Computed values

crystal & symmetry & case & method & result \\
\hline
Al$_{5}$Rh$_{4}$Ru(001) & No. 123 & terminated by a half-occupied layer of Al, with Rh, Al and Rh beneath & r²SCAN & outward displacement of the outermost Al atoms relative to the slab centre -0.21 angstrom \\
Sc$_{2}$S$_{3}$(10$\bar{1}$1) & No. 148 & terminated by a half-occupied layer of Sc, with S and S beneath & r²SCAN & outward displacement of the outermost Sc atoms relative to the slab centre -0.73 angstrom \\
BaCo2V2O8 & I41/acd & (101) surface, ending in O (out of CoO2) over CoO (out of CoO2) and O & r²SCAN+U & outward displacement of the outermost O atoms relative to the slab centre -0.17 angstrom \\
Na$_{2}$UO$_{5}$B(110) & No. 63 & O-terminated, with O beneath & r²SCAN+U & outward displacement of the outermost O atoms relative to the slab centre -0.25 angstrom \\